Calculated properties

Li2LaOs2O7 (space group Cmc21) by DFT (r2SCAN) → density 7.86 g/cm³, energy above competing phases 94 meV/atom, cohesive energy 5.52 eV/atom
L10 FePd, (201)-oriented surface by DFT (r2SCAN) → work function 4.36 eV
N2Pd2Zr3 (space group #166), (10-14)-oriented surface by DFT (PBEsol) → work function 3.46 eV
InO (space group #139) by DFT (r2SCAN) → net magnetic moment 0.00 μB per atom
BrLaO (space group #129) by DFT (r2SCAN) → formation energy -3.29 eV per atom
Pd5Y3 (space group #63), (110)-oriented surface by DFT (r2SCAN) → work function 3.67 eV
Ni2PdTa (space group #99) by DFT (r2SCAN) → density 12.81 g/cm³, energy above competing phases 42 meV/atom, cohesive energy 5.69 eV/atom, states at Fermi level 0.39 per eV per atom
O4Tl3V (space group #44) by DFT (r2SCAN) → formation energy -1.68 eV per atom
GaLa2Y (space group #123) by DFT (r2SCAN) → volume 28.8 Å³ per atom
AlGaGd2O6 (space group #14) by hybrid DFT (HSE06) → calculated band gap 6.82 eV
GaLiTe2 (space group #33) by DFT (r2SCAN) → net magnetic moment 0.00 μB per atom
In2Se4Si (space group #23) by r²SCAN+rVV10 → calculated band gap 1.62 eV